Calculated properties

We ran VASP (PBEsol) on ZnTe doped to 10^17.9 cm⁻³ with arsenic and grown at 1000 °C with the anion chemical potential a fraction 0 of the way from the anion-poor to the anion-rich limit (remark: in holes, at the solubility limit) and found that its common logarithm of the doping limit per cubic centimetre is 20.51.

When GePrPtSi2 (Imm2) is calculated with DFT-r2SCAN, the crystal density is 8.24 g/cm³, the energy above the convex hull of competing phases is 86 meV atom⁻¹ and the total density of states (TDOS) at EF is 0.26 per eV per atom.

When IOY (P4/nmm) is calculated with HSE06+D3, the computed electronic band gap is 4.40 eV.

We ran DFT-PBEsol on KO8Sr5Ta (Immm) and found that its V/N is 17.0 Å³ per atom.

We ran DFT-PBE on anti-CdI2-type CTa2 and found that its crystal density is 14.83 g/cm³, its energy above the convex hull of competing phases is -112 meV atom⁻¹, its energy of cohesion is 8.66 eV/atom and its total density of states (TDOS) at EF is 0.22 per eV per atom. In experiments on it, the density is 15.1 g/cm³ (298 K). In experiments on CTa2 (hexagonal), the cohesive energy is 8.58 eV per atom (atomization energy from thermochemical data at 298 K).

When Ba2ScGaO5 (P63/mmc) is calculated with DFT-r2SCAN, the V/N is 16.4 Å³ per atom.

We ran r2SCAN+rVV10 on FKOPb (P4/nmm) and found that its crystal density is 5.24 g/cm³, its energy above the convex hull of competing phases is 95 meV atom⁻¹ and its energy of cohesion is 3.96 eV/atom.

When ILuO (P4/nmm) is calculated with r2SCAN+D4, the formation energy from the elements is -2.95 eV/atom.

We ran DFT-r2SCAN on GdPt2Sn (P63/mmc) and found that its formation energy from the elements is -1.03 eV/atom.

We ran DFT-HSE06 on Ba2AlSbO6 (R-3m) and found that its computed minimum direct energy gap is 4.39 eV.

When Br3LaO3Y2 (C2/m) is calculated with DFT-r2SCAN, the optical dielectric constant calculated with r2SCAN is 3.88.

We ran HSE (25% exact exchange in Si, 33% in Ge) defect energies with mass action on Si_(1−x)Ge_x (x = 20%) doped with 10^19.5 cm⁻³ Ga and grown at 600 °C and found that its log₁₀ of the valence-band hole concentration in cm⁻³ is 19.50 and its supersaturation of the dopant is 0.163 eV.

We ran our DFT code (PBE, 216 sites) on NV⁻ in diamond with side Si and found that its axial ZFS parameter is 2366 MHz, its rhombic zero-field splitting parameter E is 247 MHz, its a_iso(¹³C) at C1 is 131 MHz and its ¹³C dipolar hyperfine coupling b at C1 is 19.2 MHz.

When the (112) AcGeIn surface (I41md) is calculated with DFT-r2SCAN, the surface energy σ is 0.61 J/m².

When the Ca center in 1e18 cm⁻³ doped Ga17In19N36 of thickness 700 nm is calculated with HSE06 multiphonon and radiative capture in SRH statistics, the log10 SRH carrier lifetime is -9.06 s.

When O3Sr2 (C2/m) is calculated with r2SCAN+rVV10, the V/N is 15.2 Å³ per atom.

When Br2FRb (P4/mmm) is calculated with DFT-r2SCAN, the V/N is 30.0 Å³ per atom.

We ran DFT-HSE06 on ThTi2O6 (C2/m) and found that its computed electronic band gap is 4.68 eV.

We ran our DFT code (LDA) on TaC/HfO2 (1.8 nm)/SiO2 (0.5 nm) with 1 Sr in the cap plane and 1 N in the oxygen plane and found that its VGS(th) is 0.399 V, its log10(JG) is -3.15 A/cm², its Φm,eff is 4.59 eV and its work per unit area to separate the interface into two free surfaces is 6.83 J/m².

We ran DFT-HSE06 on BaITe (C2/m) and found that its computed electronic band gap is 1.08 eV.

We ran PET-MAD, on a structure that it relaxed and DFT didn't on the (010) InRhSn surface (Fmmm) and found that its MLIP adsorption energy E_ads of O at the MLIP-relaxed geometry is 0.28 eV, its ΔE_ads of CO (ML potential for both geometry optimisation and energy) is -1.34 eV and its ΔE_ads(O) − ΔE_ads(CO) (MLIP energies, MLIP-relaxed geometry) is 1.61 eV.

When ZrCuGa (P63/mmc) is calculated with DFT-r2SCAN, the net magnetization is 0.00 μB per atom.

When the (010) HfLaMo3Ta5 surface (Cmcm) is calculated with DFT-r2SCAN, the surface energy σ is 0.59 J/m².

We ran DFT-PBE on the (10-10) BLi surface (P63/mmc) and found that its work function Φ is 2.12 eV.